clean (010) face of orthorhombic NiSi (Pnma, shortest axis b), S atom (in C4H9S; bonded to C, and to 2 Si of the surface) of reacted BuSH (split into C4H9S (on Si) and H (on Si)), coverage 0.89 × 10¹⁴ cm⁻² by r2SCAN+rVV10 (remark: the thin slab distorts; the surface is metastable, as it has a lower form; other products may be lower) -> bond length S-C 1.84 Å, shortest bond length S-Si (to the surface) 2.30 Å, longest bond length S-Si (to the surface) 2.34 Å, height above the adsorbate-free surface's top heavy atom 1.7 Å